First-principles data

reaction Ru(cymene)(chd)* + O* → Ru(cymene)* + cyclo[CH(O)CH2CH2CHCHCH]* on Ru(10-15), chd: 1,3-cyclohexadiene, cymene: p-cymene by harmonic transition-state theory on optB88-vdW//rev-vdW-DF2 (remark: the same calculation in rev-vdW-DF2 missed its lab check on barriers; an adsorbate's ring lies on the surface, and has nearly left its metal; the barrier may be far too high, as the path may not begin at the reactant's lowest pose; only an estimate, as no saddle converged) -> base-10 logarithm of the per-site forward rate constant in s⁻¹ at 200 °C and unit coverages -2.3, base-10 logarithm of the per-site forward rate constant in s⁻¹ at 300 °C and unit coverages 0.5, base-10 logarithm of the per-site forward rate constant in s⁻¹ at 400 °C and unit coverages 2.5, 300 °C reverse rate constant per site at unit coverages, log10(k/s⁻¹) 6.2
elementary step RuH2(PF3)2* → RuH(PF3)2* + H* at the Al/Ru-terminated (110) surface of RuAl by harmonic transition-state theory on optB88-vdW//rev-vdW-DF2 (remark: the same calculation in rev-vdW-DF2 missed its lab check on barriers; a bond is so stretched that an adsorbate may be little more than its pieces; a ligand is bound by another atom than usual) -> log10(k1/s⁻¹), forward step, T = 200 °C 9.1, log10(k1/s⁻¹), forward step, T = 300 °C 9.7, log10(k1/s⁻¹), forward step, T = 400 °C 10.2
CH3CH(CH3)OH* → CH3C(CH3)OH* + H* on Mo(110) precovered with 10.7 CO/nm², A = 1.12 nm² by harmonic transition-state theory on optB88-vdW//rev-vdW-DF2 (remark: the same calculation in rev-vdW-DF2 missed its lab check on clean surfaces' barriers; the barrier may be too high, as the path starts above the reactants' lowest state; the layer rearranges into a higher form than its reference, and a lower one may exist; the barrier may be too low, as DFT didn't follow the whole path; may be too fast, as any rise to the separated fragments isn't counted) -> log10(k1/s⁻¹), forward step, T = 200 °C -4.8, log10(k1/s⁻¹), forward step, T = 300 °C -2.1, log10(k1/s⁻¹), forward step, T = 400 °C -0.2, log10 of the probability of reaction per impinging gas molecule at 300 °C, provided the layer does not block it -15.1
elementary step Ir(CH2CHCH2)(CO)3* + O* → Ir(CH2CHCH2)(CO)2* + CO2* on Ir(211) by harmonic transition-state theory on rev-vdW-DF2 (remark: this method missed its lab check on barriers) -> base-10 logarithm of the per-site forward rate constant in s⁻¹ at 200 °C and unit coverages 4.5, base-10 logarithm of the per-site forward rate constant in s⁻¹ at 300 °C and unit coverages 5.8, base-10 logarithm of the per-site forward rate constant in s⁻¹ at 400 °C and unit coverages 6.8, 300 °C reverse rate constant per site at unit coverages, log10(k/s⁻¹) -5.1
Rh(acac)(CO)2* → Rh(CH3C(O)CHC(CH2)O)(CO)2* + H* on Rh(211) with an Al precoverage of 5.6 per nm², 1.78 nm² cell, acac: acetylacetonate by harmonic transition-state theory on rev-vdW-DF2 (remark: this method missed its lab check on clean surfaces' barriers; it may split as it lands; may be too fast, as any rise to the separated fragments isn't counted) -> log10(k1/s⁻¹), forward step, T = 200 °C 1.5, log10(k1/s⁻¹), forward step, T = 300 °C 3.4, log10(k1/s⁻¹), forward step, T = 400 °C 4.8
reaction Ni(CH2CHCH)* → Ni* + CH2CHCH* on Ni/Si-terminated NiSi(010) (axes b < a < c) by harmonic transition-state theory on r2SCAN+rVV10//rev-vdW-DF2 (remark: the same calculation in rev-vdW-DF2 missed its lab check on barriers) -> log10(k1/s⁻¹), forward step, T = 200 °C 3.4, log10(k1/s⁻¹), forward step, T = 300 °C 5.0, log10(k1/s⁻¹), forward step, T = 400 °C 6.2, 300 °C reverse rate constant per site at unit coverages, log10(k/s⁻¹) 3.8